Calculated properties

Task: estimate the HSE06 hybrid DFT result for Cd4Zn4Se7Te in Pmm2.
Answer: formation energy -0.76 eV atom⁻¹

Q: What does WC give for Ta4Nb5 in I4/mmm (remark: doubtful: it includes the strain energy of another functional's geometry)?
A: The formation energy is 0.00 eV atom⁻¹.

Q: What does CAM-B3LYP give for C₆H₄ClNO in P2₁?
A: The calculated energy band gap is 5.52 eV.

Task: estimate the optPBE-vdW result for BaCo₂Si in Pmmn.
Answer: atomic volume 20.4 Å^3/atom

Task: estimate the DFT (PBEsol) result for Mo₂SSe₇W₂ in P3m1 (under biaxial strain of +1.5% in the (0001) plane, other dimensions fixed) (remark: doubtful: the gap is so narrow that the bands may be inverted).
Answer: hole effective mass mh* harmonically averaged over directions 1.006 mₑ

Q: What does HSE06+D3 give for C₄S₆ in P2₁/c (-1% isotropic strain within the (010) plane)?
A: The calculated energy band gap is 2.54 eV.

Task: estimate the PET-OMat-S (machine-learned potential) result for Cu₃Ga₂Pt₂ in R3m (-1.5% strain applied along the [0001] axis).
Answer: strain energy Es 1.726 meV per atom and uniaxial stress (+ tensile, − compressive) -2.560 GPa

Task: estimate the DFT (PBEsol) result for CdLi₂S₂Se₂Si in Cc (+1.5% isotropic strain within the (001) plane).
Answer: CBM effective mass 0.22 mₑ